Computed values

According to DFT-r2SCAN, hexagonal niobium disilicide has an ε_2^inter(0.5 eV) of 37, an ε_2^inter(0.75 eV) of 11, an ε_2^inter(1 eV) of 11, an ε_2^inter(1.25 eV) of 13, an ε_2^inter(1.5 eV) of 17 and an ε_2^inter(2 eV) of 17. According to DFT-r2SCAN, GaNb2Zr (Cmcm, No. 63) has an ε_2^inter(3 eV) of 15 and an ε_2^inter(5 eV) of 12. At the DFT-r2SCAN level, Mg4Pd15Sn (P4/mmm) shows an ε_2^inter(3 eV) of 10 and an ε_2^inter(5 eV) of 4.9. At the r²SCAN+rVV10 level, ZnCa2Sb (Amm2, No. 38) shows an ε_2^inter(0.5 eV) of 3.7, an ε_2^inter(0.75 eV) of 2.9, an ε_2^inter(1 eV) of 3.5, an ε_2^inter(1.25 eV) of 5.5, an ε_2^inter(1.5 eV) of 6.8 and an ε_2^inter(2 eV) of 20. At the DFT-r2SCAN level, Sr3Pt2 (R-3) shows an ε_2^inter(0.5 eV) of 46, an ε_2^inter(0.75 eV) of 35, an ε_2^inter(1 eV) of 27, an ε_2^inter(1.25 eV) of 17, an ε_2^inter(1.5 eV) of 14 and an ε_2^inter(2 eV) of 9.8. According to DFT-r2SCAN, Sc6Pd5Ge (P2/m) has an ε_2^inter(3 eV) of 5.9 and an ε_2^inter(5 eV) of 15. According to DFT-r2SCAN, BaSrGe3 (Cmcm) has an ε_2^inter(0.5 eV) of 15, an ε_2^inter(0.75 eV) of 18, an ε_2^inter(1 eV) of 16, an ε_2^inter(1.25 eV) of 13, an ε_2^inter(1.5 eV) of 15 and an ε_2^inter(2 eV) of 10. According to DFT-r2SCAN, CoCuTe4 (C2/m, No. 12) has an ε_2^inter(0.5 eV) of 34, an ε_2^inter(0.75 eV) of 40, an ε_2^inter(1 eV) of 45, an ε_2^inter(1.25 eV) of 48, an ε_2^inter(1.5 eV) of 32 and an ε_2^inter(2 eV) of 22. At the DFT-r2SCAN level, Y2Pd3ZnAl4 (P-4m2) shows an ε_2^inter(3 eV) of 6.2 and an ε_2^inter(5 eV) of 7.3. According to DFT-r2SCAN, Ga2AuCu5 (I4/mmm, No. 139) has an ε_2^inter(3 eV) of 7.1 and an ε_2^inter(5 eV) of 6.5. At the DFT-r2SCAN level, MgIrIn2 (Cmcm) shows an ε_2^inter(3 eV) of 14 and an ε_2^inter(5 eV) of 6.6. At the r²SCAN+rVV10 level, Al2LaBa2P4 (C2/m, No. 12) shows an ε_2^inter(3 eV) of 7.0 and an ε_2^inter(5 eV) of 11. At the DFT-r2SCAN level, Al12Ag7Ca2 (P-6, No. 174) shows an ε_2^inter(0.5 eV) of 116, an ε_2^inter(0.75 eV) of 91, an ε_2^inter(1 eV) of 55, an ε_2^inter(1.25 eV) of 41, an ε_2^inter(1.5 eV) of 31 and an ε_2^inter(2 eV) of 28. At the r²SCAN+rVV10 level, Bi3La4Sr2O2 (I4/mmm, No. 139) shows an ε_2^inter(0.5 eV) of 21, an ε_2^inter(0.75 eV) of 15, an ε_2^inter(1 eV) of 5.7, an ε_2^inter(1.25 eV) of 8.0, an ε_2^inter(1.5 eV) of 6.9 and an ε_2^inter(2 eV) of 4.3. According to DFT-r2SCAN, Ni2Ti3Si4 (C2/m, No. 12) has an ε_2^inter(3 eV) of 14 and an ε_2^inter(5 eV) of 12. At the DFT-r2SCAN level, Sn2AgCa2 (C2/m, No. 12) shows an ε_2^inter(0.5 eV) of 9.8, an ε_2^inter(0.75 eV) of 9.0, an ε_2^inter(1 eV) of 12, an ε_2^inter(1.25 eV) of 11, an ε_2^inter(1.5 eV) of 14 and an ε_2^inter(2 eV) of 23. According to DFT-r2SCAN, Al2GaCu9 (P4/mmm, No. 123) has an ε_2^inter(0.5 eV) of 34, an ε_2^inter(0.75 eV) of 7.8, an ε_2^inter(1 eV) of 3.1, an ε_2^inter(1.25 eV) of 1.9, an ε_2^inter(1.5 eV) of 1.5 and an ε_2^inter(2 eV) of 4.3. According to DFT-r2SCAN, Ag5Mg6Ge (P2/m, No. 10) has an ε_2^inter(0.5 eV) of 127, an ε_2^inter(0.75 eV) of 67, an ε_2^inter(1 eV) of 45, an ε_2^inter(1.25 eV) of 35, an ε_2^inter(1.5 eV) of 26 and an ε_2^inter(2 eV) of 20. According to DFT-r2SCAN, WNb (Fd-3m, No. 227) has an ε_2^inter(0.5 eV) of 53, an ε_2^inter(0.75 eV) of 35, an ε_2^inter(1 eV) of 20, an ε_2^inter(1.25 eV) of 19, an ε_2^inter(1.5 eV) of 23 and an ε_2^inter(2 eV) of 22. According to r²SCAN+U, La3Ni2O7 (La327) (Cmcm, No. 63) has an ε_2^inter(0.5 eV) of 5.7, an ε_2^inter(0.75 eV) of 7.4, an ε_2^inter(1 eV) of 2.9, an ε_2^inter(1.25 eV) of 1.9, an ε_2^inter(1.5 eV) of 1.6 and an ε_2^inter(2 eV) of 1.5. According to DFT-r2SCAN, BiGa4Au3Sr2 (P-4m2, No. 115) has an ε_2^inter(0.5 eV) of 61, an ε_2^inter(0.75 eV) of 69, an ε_2^inter(1 eV) of 47, an ε_2^inter(1.25 eV) of 32, an ε_2^inter(1.5 eV) of 25 and an ε_2^inter(2 eV) of 17. According to DFT-r2SCAN, Ag3CaSr (Cmcm, No. 63) has an ε_2^inter(3 eV) of 3.4 and an ε_2^inter(5 eV) of 3.5. According to DFT-r2SCAN, RuCoLaB2 (I-4m2, No. 119) has an ε_2^inter(0.5 eV) of 52, an ε_2^inter(0.75 eV) of 26, an ε_2^inter(1 eV) of 19, an ε_2^inter(1.25 eV) of 15, an ε_2^inter(1.5 eV) of 15 and an ε_2^inter(2 eV) of 17. According to DFT-r2SCAN, Pd4ScSb (C2/m, No. 12) has an ε_2^inter(0.5 eV) of 44, an ε_2^inter(0.75 eV) of 26, an ε_2^inter(1 eV) of 21, an ε_2^inter(1.25 eV) of 20, an ε_2^inter(1.5 eV) of 18 and an ε_2^inter(2 eV) of 16. At the DFT-r2SCAN level, CuTiZr2 (P4/mmm, No. 123) shows an ε_2^inter(0.5 eV) of 71, an ε_2^inter(0.75 eV) of 50, an ε_2^inter(1 eV) of 53, an ε_2^inter(1.25 eV) of 52, an ε_2^inter(1.5 eV) of 46 and an ε_2^inter(2 eV) of 20. At the r²SCAN+rVV10 level, La4GeP2S (P2/m) shows an ε_2^inter(3 eV) of 7.2 and an ε_2^inter(5 eV) of 7.5. At the DFT-r2SCAN level, Al3Cu2NiTi2Hf (Amm2, No. 38) shows an ε_2^inter(3 eV) of 16 and an ε_2^inter(5 eV) of 9.6. According to DFT-r2SCAN, Ca2Mg3Ga (Cm) has an ε_2^inter(0.5 eV) of 61, an ε_2^inter(0.75 eV) of 78, an ε_2^inter(1 eV) of 58, an ε_2^inter(1.25 eV) of 34, an ε_2^inter(1.5 eV) of 24 and an ε_2^inter(2 eV) of 11. At the DFT-r2SCAN level, SnY2N (R-3m, No. 166) shows an ε_2^inter(0.5 eV) of 36, an ε_2^inter(0.75 eV) of 30, an ε_2^inter(1 eV) of 26, an ε_2^inter(1.25 eV) of 23, an ε_2^inter(1.5 eV) of 17 and an ε_2^inter(2 eV) of 13. At the DFT-r2SCAN level, Mo12PtSi3 (Pmmm) shows an ε_2^inter(3 eV) of 24 and an ε_2^inter(5 eV) of 13. At the DFT-r2SCAN level, Zn4AuAg (C2/m, No. 12) shows an ε_2^inter(3 eV) of 13 and an ε_2^inter(5 eV) of 3.1. According to DFT-r2SCAN, SnNi2Zr2 (Cmmm, No. 65) has an ε_2^inter(3 eV) of 18 and an ε_2^inter(5 eV) of 10.